DFT results

Compound  Space group  System  Method  Separation between the boron atom and each of its 4 nearest aluminum atoms [angstrom]  B–Al stretching force constant for the 4 nearest Al neighbors [eV/Å²]
aluminum antimonide  F-43m  B at the Sb position, defect charge of -2  HSE06  2.13  6.6